Computed values

## amorphous HfO2 with 6.7 F per nm², reaction MoO2Cl2 → MoO2Cl* + Cl* at a full inhibitor layer of (dimethylamino)trimethylsilane (bound by SiMe3(NMe2) + F* → C2H6N* + SiC3H9F; 2.5 per nm²), 1.19 nm² cell, gas at 10 Pa
transition-state theory on r2SCAN+rVV10 results
remark: not checked against measurements; from a constrained structure, not a true saddle; one patch of a glass that a learned potential made; the slab has a lower form; with estimated vibrations
log10 of the prefactor of the reaction from the adsorbed state in s⁻¹ (400 °C): 13.2
log10 of the rate constant of the reaction from the adsorbed state in s⁻¹ (400 °C): 9.3